| Formula | Symmetry | Functional | Result |
|---|---|---|---|
| Sn₃PbTe₄ | Pm3̄m, no. 221 | GGA-PBE | density 6.649 g/cm³; mean distance to the nearest neighbour 3.224 Å; lattice constant a 6.448 Å; mean distance from Sn to its 6 nearest neighbours 3.224 Å; mean distance from Pb to its 6 nearest neighbours 3.224 Å |
| Sb4Se3STe2 | Pm | PBE+D3(BJ) | density 6.097 g/cm³; mean distance to the nearest neighbour 2.812 Å; lattice constant a 7.082 Å; lattice constant b 4.087 Å; lattice constant c 9.797 Å; β of the conventional cell 103.8 ° |